Simulation summary

CsNC(010) [Amm2], 8.6 Å film by r²SCAN => surface formation energy 0.16 J/m2
delafossite CoPtO2(11-20), 4.2 Å film by PBEsol => surface formation energy 1.83 J/m2
K2ClI(11-20) [R-3m], 6.8 Å film by LDA => surface formation energy 0.28 J/m2
Si3GeC2 [Cc], (010) surface, 10.1 Å film by PET-OMat-S (machine-learned potential) => surface formation energy 1.34 J/m2
MoWSi4(110) [P4/mmm], 6.8 Å film by PBE => surface formation energy 2.20 J/m2
stishovite (SiO2) [P42/mnm], (110) facet, 8.9 Å film by PBEsol => surface formation energy 1.47 J/m2 [experiment: SiO2 (amorphous): mean surface energy = 0.27 J/m² (surface enthalpy)]
Fe3Re(0001) [P63/mmc], 10.0 Å film by r²SCAN (remark: doubtful) => surface formation energy 3.28 J/m2
rock-salt PbTe [Fm-3m], (110) surface, 11.4 Å film by r²SCAN (remark: doubtful: it includes the strain energy of another functional's geometry) => surface formation energy 0.41 J/m2
Ba2S3 [I41md], (110) surface, 6.2 Å film by SevenNet-l3i5 (machine-learned potential) => surface formation energy 0.34 J/m2
η-Sn4Au(110) [Ccce], 8.5 Å film by vdW-DF => surface formation energy 0.42 J/m2
Al2Ga4Sb3As3(010) [Cm], 12.5 Å film by PET-OMAD-S+D3(BJ) (machine-learned potential) => surface formation energy 0.82 J/m2
CSi3(11-20) [R3m], 9.9 Å film by PBE (remark: doubtful: it includes the strain energy of another functional's geometry) => surface formation energy 0.74 J/m2
Sn8AuPd(010) [C222], 5.8 Å film by PBEsol => surface formation energy 0.40 J/m2
Sn2SSe [Pmn21], (100) surface, 4.1 Å film by PET-MAD-S 1.6 (machine-learned potential) => surface formation energy 0.29 J/m2
thortveitite-type Y2Si2O7(110), 16.1 Å film by SevenNet-l3i5 (machine-learned potential) => surface formation energy 0.95 J/m2
CuO(101) [P42/mmc], 7.7 Å film by LDA (remark: doubtful: it includes the strain energy of another functional's geometry) => surface formation energy 0.98 J/m2